| compound | space group | method | result |
|---|---|---|---|
| BaTe4Cl6 | No. 2 | r2SCAN+rVV10 | average Ba Bader charge 1.64 e; average Te Bader charge 0.55 e; average Cl Bader charge -0.64 e |
| Hf3Fe4Al | P4/mmm | r²SCAN | average Hf Bader charge 1.25 e; average Fe Bader charge -1.29 e; average Al Bader charge 1.39 e |
| UCuPO | P4/nmm | r²SCAN | average U Bader charge 2.20 e; average Cu Bader charge 0.21 e; average P Bader charge -1.13 e; average O Bader charge -1.29 e |
| SmHoNCl3 | C2/m | r2SCAN+rVV10 | average Sm Bader charge 2.04 e; average Ho Bader charge 1.99 e; average N Bader charge -1.77 e; average Cl Bader charge -0.75 e |
| Mg5Pd6Sb | Cmmm | r²SCAN | average Mg Bader charge 1.59 e; average Pd Bader charge -1.34 e; average Sb Bader charge 0.10 e |
| Zr2AgGa2 | No. 12 | r²SCAN | average Zr Bader charge 1.38 e; average Ag Bader charge -0.90 e; average Ga Bader charge -0.93 e |
| AgGaSnS4 | I-4 | r2SCAN+rVV10 | average Ag Bader charge 0.43 e; average Ga Bader charge 1.31 e; average Sn Bader charge 1.59 e; average S Bader charge -0.83 e |
| EuIrGe3 | No. 107 | r²SCAN | average Eu Bader charge 1.41 e; average Ir Bader charge -1.22 e; average Ge Bader charge -0.06 e |